{"compound": "Pb3ZrTiRuO9", "space_group": "No. 38", "system": "biaxially strained by +2.4% in the (100) plane, cell otherwise fixed", "method": "HSE06 hybrid DFT", "calculated VBM–CBM gap [eV]": 0.00}